Simulation summary

With ωB97M-V//r2SCAN+rVV10 with a CCSD(T) cluster correction, we obtain for the etch step (*Si)Ge(OH)3 → *Si(OH) + Ge(OH)2(g) (Ge(OH)2 leaving) on Si(111) with one H on each top Si atom (1.15 nm² cell) (remark: not checked against measurements) a ΔE to the adsorbed final state, prior to desorption of 0.08 eV.